Simulation summary

Within PBEsol on rescaled r2SCAN geometries, the V_Al–H complex in scandium trialuminide (space group Pm-3m, #221) (remark: not checked against measurements) is found to have a log₁₀(N_vac/N_host) for a trapped H fraction of 0.5 at T = 100 °C of -8.8, a log₁₀(N_vac/N_host) for a trapped H fraction of 0.5 at T = 400 °C of -5.1 and a log₁₀(N_vac/N_host) for a trapped H fraction of 0.5 at T = 800 °C of -3.4.
the bimolecular gas-phase abstraction step SiH3 + YCl3 → SiH3Cl + YCl2 was studied in PW6B95-D3(BJ) on a saddle from the learned potential OrbMol-v2 (remark: not checked against measurements; DFT didn't confirm this saddle), where its doublet transition-state energy without ZPE, relative to the free reactants equals -6.5 kJ mol⁻¹.
the gas-phase ion-pair formation e⁻ + ZnMe(iPr) → Zn(iPr)⁺ + CH3⁻ + e⁻ was studied in B2GP-PLYP-D3(BJ)//ωB97X-D3(BJ) (remark: not checked against measurements), where its 0 K thermochemical threshold energy equals 9.66 eV.
a 3-atom Mo cluster on bare bixbyite In2O3(111) (lowest form found, including any reaction with the surface) was studied in r2SCAN+rVV10 (remark: it reacts with the surface, and a lower structure may well be missing), where its closest Mo···Mo contact within the cluster equals 2.50 Å, its shortest distance to a surface O atom equals 1.78 Å, its Bader net charge on the supported cluster (positive = electron-deficient) equals 4.30 e, its ms of the cluster (Hirshfeld, net) equals 0.2 μ_B and its adhesion energy relative to the free cluster frozen in its supported geometry (positive = bound) equals 10.94 eV.
Within harmonic transition-state theory on rev-vdW-DF2, the reaction CH3CH2CH2CH3* → CH3CH2CH2CH2* + H* on Al-terminated γ-TiAl(110) (remark: this method missed its lab check on barriers; a lower minimum than the products' lies just after the saddle) is found to have a log₁₀(k_−1/s⁻¹), reverse step, per site with θ = 1 for each reacting adsorbate, T = 300 °C of 1.8.
Within harmonic transition-state theory on RPBE//rev-vdW-DF2, the elementary step SiH3Br* + * → SiH2Br* + H* on C54-TiSi2(111) with Si termination (remark: a pose with a barely broken bond is lower; the saddle is mainly another motion than the bond's breaking; the reactant is unbound in this method, so this means little) is found to have a log10 kf(200 °C) in s⁻¹ of 7.8, a log10 kf(300 °C) in s⁻¹ of 8.3 and a log10 kf(400 °C) in s⁻¹ of 8.7.
Within LAK on r2SCAN geometries, an O atom (bonded to 2 In, 1 Ga and 1 Zn; 3.63 Å from the defect) at interstitial H (charge -1; as a hydroxyl; nearest metals Zn at 2.1 Å, Zn at 2.3 Å, Ga at 2.3 Å, In at 2.7 Å and In at 3.0 Å) in amorphous InGaZnO_x (In/Ga/Zn molar ratio 2/1/1) (remark: such values missed their lab check; a learned potential made the glass; it may ionize in a larger cell; metals trap two of the electrons, and in HSE06 such forms are almost never as stable as charge +1) is found to have a C_Q(¹⁷O) of -2.31 MHz.
Within ωB97M-V//ωB97X-D3(BJ), the gas-phase dissociation Si(NMe2)3(OMe) → Si(NMe2)3 + OCH3 (remark: not checked against measurements) is found to have a bond dissociation energy at 0 K of 5.23 eV.
Within HSE06 hybrid DFT, H interstitial (H_i) near the interface, m-HfO2(001) on a-SiO2 (0.5 Å into the amorphous SiO2 from interface 2, bonded to 1 O at charge +1, bonded to 2 Hf at charge -1, Fermi level at the VBM of monoclinic HfO2, against H2 molecules) (remark: one site in one model; the H stays a proton, with its electrons on the stack's own atoms; not checked against measurements) is found to have a formation energy of the 0 charge state of 1.21 eV.
Within r2SCAN meta-GGA, Mg on Si's site next to interstitial O in β-Si3N4 (space group P63/m) (charge -2, atom: N with 1 O at 1.51 Å, 2 Si at 1.71 Å and 1 Mg at 2.02 Å, 1.5 Å from the defect) is found to have a QTAIM atomic charge of N in the ground state of -1.56 e and a change in N Bader charge relative to the perfect crystal of 0.75 e.
Reacted SiCl4 (split into Cl3Si (on Ti) and Cl (on Ti)) on bare TiN(100) (coverage 0.86 per nm²) was studied in r2SCAN on r2SCAN+rVV10 geometries (remark: other products may be lower), where its work function of the adsorbate-covered surface equals 4.42 eV.
Within r2SCAN meta-GGA, normal Al-O bond near the interface of a-Al2O3 on a-InGaZn4O7 (2.9 Å into the amorphous Al2O3 from interface 1, total charge 0, reaction: Al-O + H2 → Al-H + H-O) (remark: one path at one site in one model; not checked against measurements) is found to have a saddle-point energy relative to the neutral site and H2 at infinite separation of 1.32 eV and a final-state energy on the reaction path, measured from the unreacted neutral site and isolated H2 of 1.19 eV.
Within scalar-relativistic PBE0, an isolated pair of neutral F and Nb atoms (lowest electronic state found, relative to the separate atoms) (remark: not checked against measurements) is found to have an interatomic potential at 1.1 Å of 25.38 eV, an interatomic potential at 1.2 Å of 13.12 eV, an interatomic potential at 1.3 Å of 5.317 eV, an interatomic potential at 1.4 Å of 0.467 eV, an interatomic potential at 1.5 Å of -2.403 eV and an interatomic potential at 1.6 Å of -4.211 eV.
the gas-phase ligand-exchange reaction IrF6 + Al(C2H5)3 → Ir(C2H5)F5 + Al(C2H5)2F was studied in ωB97M-V//ωB97X-D3(BJ) (remark: not checked against measurements; strong spin-orbit coupling is left out), where its transition-state enthalpy at 298 K (relative to the separated reactants, quartet path, step 2 of 2) equals -245.4 kJ/mol.
Within r2SCAN+rVV10, MoO2Cl2 adsorbed on a full inhibitor layer of trichloro(propyl)silane (bound by Si(nPr)Cl3 → SiC3H7* + 3 Cl*; 2.0 per nm²) on bare Mo(110) slab (1.54 nm² cell) (remark: not checked against measurements; it binds more strongly between the inhibitors) is found to have an adsorption energy for molecular (undissociated) adsorption, negative if favorable of -0.61 eV.
Within rev-vdW-DF2//r2SCAN+rVV10, the reaction [C4H12NSi]* + Ru(PhEt)(Et-chd) → [C4H12NSi]Ru(PhEt)* + Et-chd (Ru(PhEt)(Et-chd) = (1-ethyl-1,4-cyclohexadiene)(ethylbenzene)ruthenium) at a full inhibitor layer of bis(dimethylamino)dimethylsilane (bound by SiMe2(NMe2)2 + H* → SiC4H12N* + C2H7N; 2.1 per nm²) on a-SiO2 with an OH site density of 4.1 sites/nm² (1.45 nm² cell) (remark: not checked against measurements; a spectator ligand has slipped on or left its metal; from a constrained structure, not a true saddle; one patch of a glass that a learned potential made; the slab has a lower form; the true top may be higher) is found to have a transition-state level, with the zero of energy at the separated reactants of 2.79 eV and a barrier height measured from the adsorbed state of 3.58 eV.